| formula | system | theory | remark | result |
|---|---|---|---|---|
| gaseous WCp(CO)(NO) | name: carbonyl(cyclopentadienyl)(nitrosyl)tungsten | binary-encounter-Bethe (BEB) theory on G0W0 levels//ωB97X-D3(BJ) | not checked against measurements; a ground state's spin is unsure | electron-impact ionization rate coefficient (Maxwellian electrons, kT = 2 eV) 1.7e-15 m³/s; electron-impact ionization rate coefficient (Maxwellian electrons, kT = 3 eV) 9e-15 m³/s; electron-impact ionization rate coefficient (Maxwellian electrons, kT = 5 eV) 4.4e-14 m³/s; electron-impact ionization rate coefficient (Maxwellian electrons, kT = 10 eV) 1.9e-13 m³/s |
| gaseous AlMe(OiPr) | name: isopropoxo(methyl)aluminium | binary-encounter-Bethe (BEB) theory on G0W0 levels//ωB97X-D3(BJ) | not checked against measurements | electron-impact ionization rate coefficient (Maxwellian electrons, kT = 2 eV) 6.6e-16 m³/s; electron-impact ionization rate coefficient (Maxwellian electrons, kT = 3 eV) 4.4e-15 m³/s; electron-impact ionization rate coefficient (Maxwellian electrons, kT = 5 eV) 2.5e-14 m³/s; electron-impact ionization rate coefficient (Maxwellian electrons, kT = 10 eV) 1.3e-13 m³/s |
| gaseous Zr(NH2)(NMe2) | name: amido(dimethylamido)zirconium | binary-encounter-Bethe (BEB) theory on G0W0 levels//ωB97X-D3(BJ) | not checked against measurements; a ground state's spin is unsure; spin-contaminated | electron-impact ionization rate coefficient (Maxwellian electrons, kT = 2 eV) 3.3e-15 m³/s; electron-impact ionization rate coefficient (Maxwellian electrons, kT = 3 eV) 1.3e-14 m³/s; electron-impact ionization rate coefficient (Maxwellian electrons, kT = 5 eV) 4.9e-14 m³/s; electron-impact ionization rate coefficient (Maxwellian electrons, kT = 10 eV) 1.7e-13 m³/s |
| gaseous La(SH)3 | name: tris(sulfanyl)lanthanum | binary-encounter-Bethe (BEB) theory on G0W0 levels//ωB97X-D3(BJ) | not checked against measurements | electron-impact ionization rate coefficient (Maxwellian electrons, kT = 2 eV) 1e-15 m³/s; electron-impact ionization rate coefficient (Maxwellian electrons, kT = 3 eV) 7.3e-15 m³/s; electron-impact ionization rate coefficient (Maxwellian electrons, kT = 5 eV) 4e-14 m³/s; electron-impact ionization rate coefficient (Maxwellian electrons, kT = 10 eV) 1.7e-13 m³/s |
| gaseous W(NH3) | name: amminetungsten | binary-encounter-Bethe (BEB) theory on G0W0 levels//ωB97X-D3(BJ) | not checked against measurements | electron-impact ionization rate coefficient (Maxwellian electrons, kT = 2 eV) 4.9e-15 m³/s; electron-impact ionization rate coefficient (Maxwellian electrons, kT = 3 eV) 1.8e-14 m³/s; electron-impact ionization rate coefficient (Maxwellian electrons, kT = 5 eV) 5.7e-14 m³/s; electron-impact ionization rate coefficient (Maxwellian electrons, kT = 10 eV) 1.6e-13 m³/s |
| gaseous AlMe(nPr) | name: methyl(propyl)aluminium | binary-encounter-Bethe (BEB) theory on G0W0 levels//ωB97X-D3(BJ) | not checked against measurements | electron-impact ionization rate coefficient (Maxwellian electrons, kT = 2 eV) 8.9e-16 m³/s; electron-impact ionization rate coefficient (Maxwellian electrons, kT = 3 eV) 5.2e-15 m³/s; electron-impact ionization rate coefficient (Maxwellian electrons, kT = 5 eV) 2.8e-14 m³/s; electron-impact ionization rate coefficient (Maxwellian electrons, kT = 10 eV) 1.3e-13 m³/s |
| gaseous FeCpCl(CO)2 | name: dicarbonylchloro(cyclopentadienyl)iron | binary-encounter-Bethe (BEB) theory on G0W0 levels//ωB97X-D3(BJ) | not checked against measurements | electron-impact ionization rate coefficient (Maxwellian electrons, kT = 2 eV) 7.4e-16 m³/s; electron-impact ionization rate coefficient (Maxwellian electrons, kT = 3 eV) 5.2e-15 m³/s; electron-impact ionization rate coefficient (Maxwellian electrons, kT = 5 eV) 3.1e-14 m³/s; electron-impact ionization rate coefficient (Maxwellian electrons, kT = 10 eV) 1.6e-13 m³/s |
| gaseous MoMeCl3 | name: trichloro(methyl)molybdenum | binary-encounter-Bethe (BEB) theory on G0W0 levels//ωB97X-D3(BJ) | not checked against measurements | electron-impact ionization rate coefficient (Maxwellian electrons, kT = 2 eV) 4.4e-16 m³/s; electron-impact ionization rate coefficient (Maxwellian electrons, kT = 3 eV) 3.8e-15 m³/s; electron-impact ionization rate coefficient (Maxwellian electrons, kT = 5 eV) 2.6e-14 m³/s; electron-impact ionization rate coefficient (Maxwellian electrons, kT = 10 eV) 1.3e-13 m³/s |
| gaseous Rh(OAc) | name: (acetato)rhodium | binary-encounter-Bethe (BEB) theory on G0W0 levels//ωB97X-D3(BJ) | not checked against measurements | electron-impact ionization rate coefficient (Maxwellian electrons, kT = 2 eV) 6e-16 m³/s; electron-impact ionization rate coefficient (Maxwellian electrons, kT = 3 eV) 4.2e-15 m³/s; electron-impact ionization rate coefficient (Maxwellian electrons, kT = 5 eV) 2.4e-14 m³/s; electron-impact ionization rate coefficient (Maxwellian electrons, kT = 10 eV) 1.1e-13 m³/s |
| gaseous PEt2 | name: diethylphosphorus | binary-encounter-Bethe (BEB) theory on G0W0 levels//ωB97X-D3(BJ) | not checked against measurements | electron-impact ionization rate coefficient (Maxwellian electrons, kT = 2 eV) 6e-16 m³/s; electron-impact ionization rate coefficient (Maxwellian electrons, kT = 3 eV) 4.2e-15 m³/s; electron-impact ionization rate coefficient (Maxwellian electrons, kT = 5 eV) 2.5e-14 m³/s; electron-impact ionization rate coefficient (Maxwellian electrons, kT = 10 eV) 1.2e-13 m³/s |
| gaseous ZnCl(OCH2CF3) | name: chloro(2,2,2-trifluoroethoxo)zinc | binary-encounter-Bethe (BEB) theory on G0W0 levels//ωB97X-D3(BJ) | not checked against measurements | electron-impact ionization rate coefficient (Maxwellian electrons, kT = 2 eV) 1.6e-16 m³/s; electron-impact ionization rate coefficient (Maxwellian electrons, kT = 3 eV) 1.6e-15 m³/s; electron-impact ionization rate coefficient (Maxwellian electrons, kT = 5 eV) 1.3e-14 m³/s; electron-impact ionization rate coefficient (Maxwellian electrons, kT = 10 eV) 7.8e-14 m³/s |
| gaseous TiCl3(OSiH3) | name: trichloro(siloxo)titanium | binary-encounter-Bethe (BEB) theory on G0W0 levels//ωB97X-D3(BJ) | not checked against measurements | electron-impact ionization rate coefficient (Maxwellian electrons, kT = 2 eV) 2.9e-16 m³/s; electron-impact ionization rate coefficient (Maxwellian electrons, kT = 3 eV) 3e-15 m³/s; electron-impact ionization rate coefficient (Maxwellian electrons, kT = 5 eV) 2.3e-14 m³/s; electron-impact ionization rate coefficient (Maxwellian electrons, kT = 10 eV) 1.3e-13 m³/s |
| gaseous SiF(OMe)2 | name: fluorodimethoxosilicon | binary-encounter-Bethe (BEB) theory on G0W0 levels//ωB97X-D3(BJ) | not checked against measurements | electron-impact ionization rate coefficient (Maxwellian electrons, kT = 2 eV) 2.3e-16 m³/s; electron-impact ionization rate coefficient (Maxwellian electrons, kT = 3 eV) 1.9e-15 m³/s; electron-impact ionization rate coefficient (Maxwellian electrons, kT = 5 eV) 1.3e-14 m³/s; electron-impact ionization rate coefficient (Maxwellian electrons, kT = 10 eV) 7.7e-14 m³/s |
| gaseous SbOBr | name: bromooxoantimony | binary-encounter-Bethe (BEB) theory on G0W0 levels//ωB97X-D3(BJ) | not checked against measurements | electron-impact ionization rate coefficient (Maxwellian electrons, kT = 2 eV) 3.1e-16 m³/s; electron-impact ionization rate coefficient (Maxwellian electrons, kT = 3 eV) 2.6e-15 m³/s; electron-impact ionization rate coefficient (Maxwellian electrons, kT = 5 eV) 1.6e-14 m³/s; electron-impact ionization rate coefficient (Maxwellian electrons, kT = 10 eV) 7.9e-14 m³/s |
| gaseous AlH2Me | name: dihydrido(methyl)aluminium | binary-encounter-Bethe (BEB) theory on G0W0 levels//ωB97X-D3(BJ) | not checked against measurements | electron-impact ionization rate coefficient (Maxwellian electrons, kT = 2 eV) 1.8e-16 m³/s; electron-impact ionization rate coefficient (Maxwellian electrons, kT = 3 eV) 1.7e-15 m³/s; electron-impact ionization rate coefficient (Maxwellian electrons, kT = 5 eV) 1.1e-14 m³/s; electron-impact ionization rate coefficient (Maxwellian electrons, kT = 10 eV) 5.8e-14 m³/s |
| gaseous GeHI2 | name: diiodogermyl radical | binary-encounter-Bethe (BEB) theory on G0W0 levels//ωB97X-D3(BJ) | not checked against measurements | electron-impact ionization rate coefficient (Maxwellian electrons, kT = 2 eV) 9.3e-16 m³/s; electron-impact ionization rate coefficient (Maxwellian electrons, kT = 3 eV) 6.4e-15 m³/s; electron-impact ionization rate coefficient (Maxwellian electrons, kT = 5 eV) 3.5e-14 m³/s; electron-impact ionization rate coefficient (Maxwellian electrons, kT = 10 eV) 1.4e-13 m³/s |
| gaseous PMe2(NHtBu) | name: (tert-butylamino)dimethylphosphine | binary-encounter-Bethe (BEB) theory on G0W0 levels//ωB97X-D3(BJ) | not checked against measurements | electron-impact ionization rate coefficient (Maxwellian electrons, kT = 2 eV) 7.8e-16 m³/s; electron-impact ionization rate coefficient (Maxwellian electrons, kT = 3 eV) 5.7e-15 m³/s; electron-impact ionization rate coefficient (Maxwellian electrons, kT = 5 eV) 3.5e-14 m³/s; electron-impact ionization rate coefficient (Maxwellian electrons, kT = 10 eV) 1.8e-13 m³/s |
| gaseous Nb(O)HEt2 | name: diethylhydridooxoniobium | binary-encounter-Bethe (BEB) theory on G0W0 levels//ωB97X-D3(BJ) | not checked against measurements | electron-impact ionization rate coefficient (Maxwellian electrons, kT = 2 eV) 6e-16 m³/s; electron-impact ionization rate coefficient (Maxwellian electrons, kT = 3 eV) 4.6e-15 m³/s; electron-impact ionization rate coefficient (Maxwellian electrons, kT = 5 eV) 2.8e-14 m³/s; electron-impact ionization rate coefficient (Maxwellian electrons, kT = 10 eV) 1.4e-13 m³/s |
| gaseous Sb(NH2)3 | name: triamidoantimony | binary-encounter-Bethe (BEB) theory on G0W0 levels//ωB97X-D3(BJ) | not checked against measurements | electron-impact ionization rate coefficient (Maxwellian electrons, kT = 2 eV) 5.7e-16 m³/s; electron-impact ionization rate coefficient (Maxwellian electrons, kT = 3 eV) 3.9e-15 m³/s; electron-impact ionization rate coefficient (Maxwellian electrons, kT = 5 eV) 2.2e-14 m³/s; electron-impact ionization rate coefficient (Maxwellian electrons, kT = 10 eV) 1e-13 m³/s |
| gaseous Ta(OMe)3 | name: trimethoxotantalum | binary-encounter-Bethe (BEB) theory on G0W0 levels//ωB97X-D3(BJ) | not checked against measurements | electron-impact ionization rate coefficient (Maxwellian electrons, kT = 2 eV) 3.1e-15 m³/s; electron-impact ionization rate coefficient (Maxwellian electrons, kT = 3 eV) 1.2e-14 m³/s; electron-impact ionization rate coefficient (Maxwellian electrons, kT = 5 eV) 4.6e-14 m³/s; electron-impact ionization rate coefficient (Maxwellian electrons, kT = 10 eV) 1.8e-13 m³/s |
| gaseous SiF(OMe)3 | name: fluorotrimethoxysilane | binary-encounter-Bethe (BEB) theory on G0W0 levels//ωB97X-D3(BJ) | not checked against measurements | electron-impact ionization rate coefficient (Maxwellian electrons, kT = 2 eV) 1.8e-16 m³/s; electron-impact ionization rate coefficient (Maxwellian electrons, kT = 3 eV) 1.9e-15 m³/s; electron-impact ionization rate coefficient (Maxwellian electrons, kT = 5 eV) 1.6e-14 m³/s; electron-impact ionization rate coefficient (Maxwellian electrons, kT = 10 eV) 9.7e-14 m³/s |
| gaseous SnMe2(OMe) | name: methoxodimethyltin | binary-encounter-Bethe (BEB) theory on G0W0 levels//ωB97X-D3(BJ) | not checked against measurements | electron-impact ionization rate coefficient (Maxwellian electrons, kT = 2 eV) 6.1e-16 m³/s; electron-impact ionization rate coefficient (Maxwellian electrons, kT = 3 eV) 4.1e-15 m³/s; electron-impact ionization rate coefficient (Maxwellian electrons, kT = 5 eV) 2.4e-14 m³/s; electron-impact ionization rate coefficient (Maxwellian electrons, kT = 10 eV) 1.2e-13 m³/s |
| gaseous LaCl2(OMe) | name: dichloro(methoxo)lanthanum | binary-encounter-Bethe (BEB) theory on G0W0 levels//ωB97X-D3(BJ) | not checked against measurements | electron-impact ionization rate coefficient (Maxwellian electrons, kT = 2 eV) 4.8e-16 m³/s; electron-impact ionization rate coefficient (Maxwellian electrons, kT = 3 eV) 4.1e-15 m³/s; electron-impact ionization rate coefficient (Maxwellian electrons, kT = 5 eV) 2.6e-14 m³/s; electron-impact ionization rate coefficient (Maxwellian electrons, kT = 10 eV) 1.3e-13 m³/s |
| gaseous ScCl3(PH3) | name: trichloro(phosphine)scandium | binary-encounter-Bethe (BEB) theory on G0W0 levels//ωB97X-D3(BJ) | not checked against measurements | electron-impact ionization rate coefficient (Maxwellian electrons, kT = 2 eV) 4e-16 m³/s; electron-impact ionization rate coefficient (Maxwellian electrons, kT = 3 eV) 3.8e-15 m³/s; electron-impact ionization rate coefficient (Maxwellian electrons, kT = 5 eV) 2.7e-14 m³/s; electron-impact ionization rate coefficient (Maxwellian electrons, kT = 10 eV) 1.4e-13 m³/s |
| gaseous GeF(OH) | name: fluoro(hydroxo)germanium | binary-encounter-Bethe (BEB) theory on G0W0 levels//ωB97X-D3(BJ) | not checked against measurements | electron-impact ionization rate coefficient (Maxwellian electrons, kT = 2 eV) 8.1e-17 m³/s; electron-impact ionization rate coefficient (Maxwellian electrons, kT = 3 eV) 8.3e-16 m³/s; electron-impact ionization rate coefficient (Maxwellian electrons, kT = 5 eV) 6.4e-15 m³/s; electron-impact ionization rate coefficient (Maxwellian electrons, kT = 10 eV) 3.7e-14 m³/s |
| gaseous TaF(OH) | name: fluoro(hydroxo)tantalum | binary-encounter-Bethe (BEB) theory on Hartree-Fock orbitals with an ωB97M-V threshold | not checked against measurements; a ground state's spin is unsure | electron-impact ionization rate coefficient (Maxwellian electrons, kT = 2 eV) 7.2e-16 m³/s; electron-impact ionization rate coefficient (Maxwellian electrons, kT = 3 eV) 3.7e-15 m³/s; electron-impact ionization rate coefficient (Maxwellian electrons, kT = 5 eV) 1.7e-14 m³/s |
| gaseous CoCl2(thf) | name: dichloro(tetrahydrofuran)cobalt | binary-encounter-Bethe (BEB) theory on G0W0 levels//ωB97X-D3(BJ) | not checked against measurements | electron-impact ionization rate coefficient (Maxwellian electrons, kT = 2 eV) 4.2e-16 m³/s; electron-impact ionization rate coefficient (Maxwellian electrons, kT = 3 eV) 3.7e-15 m³/s; electron-impact ionization rate coefficient (Maxwellian electrons, kT = 5 eV) 2.6e-14 m³/s; electron-impact ionization rate coefficient (Maxwellian electrons, kT = 10 eV) 1.4e-13 m³/s |
| gaseous SbMe2(NiPr2) | name: (diisopropylamido)dimethylantimony | binary-encounter-Bethe (BEB) theory on G0W0 levels//ωB97X-D3(BJ) | not checked against measurements | electron-impact ionization rate coefficient (Maxwellian electrons, kT = 2 eV) 1.2e-15 m³/s; electron-impact ionization rate coefficient (Maxwellian electrons, kT = 3 eV) 8.2e-15 m³/s; electron-impact ionization rate coefficient (Maxwellian electrons, kT = 5 eV) 4.8e-14 m³/s; electron-impact ionization rate coefficient (Maxwellian electrons, kT = 10 eV) 2.4e-13 m³/s |
| gaseous Mo(allyl) | name: (allyl)molybdenum | binary-encounter-Bethe (BEB) theory on G0W0 levels//ωB97X-D3(BJ) | not checked against measurements | electron-impact ionization rate coefficient (Maxwellian electrons, kT = 2 eV) 2.3e-15 m³/s; electron-impact ionization rate coefficient (Maxwellian electrons, kT = 3 eV) 1.1e-14 m³/s; electron-impact ionization rate coefficient (Maxwellian electrons, kT = 5 eV) 4.5e-14 m³/s; electron-impact ionization rate coefficient (Maxwellian electrons, kT = 10 eV) 1.6e-13 m³/s |
| gaseous Et2S | name: diethyl sulfide | binary-encounter-Bethe (BEB) theory on G0W0 levels//ωB97X-D3(BJ) | not checked against measurements | electron-impact ionization rate coefficient (Maxwellian electrons, kT = 2 eV) 5.3e-16 m³/s; electron-impact ionization rate coefficient (Maxwellian electrons, kT = 3 eV) 3.8e-15 m³/s; electron-impact ionization rate coefficient (Maxwellian electrons, kT = 5 eV) 2.3e-14 m³/s; electron-impact ionization rate coefficient (Maxwellian electrons, kT = 10 eV) 1.2e-13 m³/s |
| gaseous TaCl4(NiPr2) | name: tetrachloro(diisopropylamido)tantalum | binary-encounter-Bethe (BEB) theory on G0W0 levels//ωB97X-D3(BJ) | not checked against measurements | electron-impact ionization rate coefficient (Maxwellian electrons, kT = 2 eV) 7.6e-16 m³/s; electron-impact ionization rate coefficient (Maxwellian electrons, kT = 3 eV) 6.9e-15 m³/s; electron-impact ionization rate coefficient (Maxwellian electrons, kT = 5 eV) 4.9e-14 m³/s; electron-impact ionization rate coefficient (Maxwellian electrons, kT = 10 eV) 2.6e-13 m³/s |
| gaseous SbH(iPr)2 | name: hydridodiisopropylantimony | binary-encounter-Bethe (BEB) theory on Hartree-Fock orbitals with an ωB97M-V threshold | not checked against measurements | electron-impact ionization rate coefficient (Maxwellian electrons, kT = 2 eV) 8.2e-16 m³/s; electron-impact ionization rate coefficient (Maxwellian electrons, kT = 3 eV) 5.5e-15 m³/s; electron-impact ionization rate coefficient (Maxwellian electrons, kT = 5 eV) 3.2e-14 m³/s; electron-impact ionization rate coefficient (Maxwellian electrons, kT = 10 eV) 1.6e-13 m³/s |